Within r2SCAN molecular dynamics, the recoil ejection of Cl from the surface of H-terminated Si(100)-(2×1) (initially one H per dimer atom) with 5.1 H atoms per nm² replaced by Cl (outermost Cl atom with 1 Cl-Si bond to the surface, recoil along the outward surface normal, 1.18 nm² cell, 0 K) (remark: this method missed its lab check on differences between elements' cohesive energies; from the kinematics of one elastic head-on hit from behind, so not a sputtering threshold) is found to have a minimum He ion energy to give the threshold recoil of 13.7 eV, a minimum Ne ion energy to give the threshold recoil of 5.41 eV, a minimum Ar ion energy to give the threshold recoil of 5.02 eV, a minimum Kr ion energy to give the threshold recoil of 5.99 eV, a minimum Xe ion energy to give the threshold recoil of 7.48 eV and a minimum electron energy to give the threshold recoil of 75.3 keV.